At the rev-vdW-DF2 level, NbW4S9Te (R3m) shows a density of states within about 0.4 eV of the Fermi level of 0.191 states/eV per atom.

According to DFT-r2SCAN, Mg2ZrTaN4 (P2/m) has a density of states within about 0.4 eV of the Fermi level of 0.200 states/eV per atom.

According to DFT-PBEsol, Sn3Pd (Cmce) ((100)-plane biaxial strain: +1%) has a density of states within about 0.4 eV of the Fermi level of 0.368 states/eV per atom and a mean in-plane stress, positive in tension of 1.569 GPa.

According to OFR2, Pt4HfSe7Te3 (P3m1) (lattice fixed to that of HfSn4Se7Te3) has a density of states within about 0.4 eV of the Fermi level of 0.277 states/eV per atom.

According to WC, Al3IrTa2 (P6_3/mmc) (external pressure of 16 GPa) has a density of states within about 0.4 eV of the Fermi level of 0.490 states/eV per atom.

At the MS-PBEl level, Ti3WAlCo (Amm2) shows a density of states within about 0.4 eV of the Fermi level of 0.732 states/eV per atom, a spin polarisation near the Fermi level of 17.11 % and a largest spin moment on one atom of 1.506 μB.

At the MS1 level, NbZr2HfS8 (C222) shows a density of states within about 0.4 eV of the Fermi level of 0.467 states/eV per atom.

According to DFT-r2SCAN, Hf12Te3S (P1) ((001)-plane biaxial strain: +1.2%) has a density of states within about 0.4 eV of the Fermi level of 0.611 states/eV per atom, an energy relative to the unstrained cell of 4.291 meV/atom and a mean in-plane stress, positive in tension of 2.679 GPa.

At the r2SCAN+D3(BJ)-ATM level, Ga4Ag3PdSrBa (I2_12_12_1) (uniaxially strained by +4.5% along [001], zero transverse strain) shows a density of states within about 0.4 eV of the Fermi level of 0.506 states/eV per atom.

At the HISS level, niobium carbide (Immm) (lattice fixed to that of NbB) shows a density of states within about 0.4 eV of the Fermi level of 0.295 states/eV per atom.

According to DFT-PBEsol, Hf2RuAl3 (P63/mmc) (+2.4% uniaxial strain along [11-20]) has a density of states within about 0.4 eV of the Fermi level of 0.766 states/eV per atom, an energy relative to the unstrained cell of 5.623 meV/atom and a uniaxial stress, positive in tension of 4.566 GPa.

According to r2SCAN+D3(BJ), Ni2Se3S (C2/m) (C2/m order with 33% unlike pairs) has a density of states within about 0.4 eV of the Fermi level of 0.448 states/eV per atom and an energy relative to the C2/m order with 42% unlike pairs of 1.011 meV/atom.

According to r2SCAN+rVV10, Si6C5Sn (P3m1) (at 1 GPa) has a density of states within about 0.4 eV of the Fermi level of 0.223 states/eV per atom.

At the optB86b-vdW+SOC level, NbWAl10 (P312) shows a density of states within about 0.4 eV of the Fermi level of 0.394 states/eV per atom.

At the DFT-r2SCAN level, IrAlO4 (P-421m) shows a density of states within about 0.4 eV of the Fermi level of 0.342 states/eV per atom and an energy relative to the I41md order of 10.51 meV/atom.

According to optB88-vdW, Ir4Fe (C2/m) ((001)-plane biaxial strain: -3%) has a density of states within about 0.4 eV of the Fermi level of 0.990 states/eV per atom and a largest spin moment on one atom of 1.984 μB.